Calculated properties

Task: estimate the r2SCAN+U+rVV10 result for LiMnIn2Cl5 [Cmc21].
Answer: formation energy from the elements -1.40 eV/atom

Task: estimate the r2SCAN+rVV10 result for C₇H₁₇Cl₃NOTa [P-1].
Answer: cohesive energy with SOC 4.25 eV/atom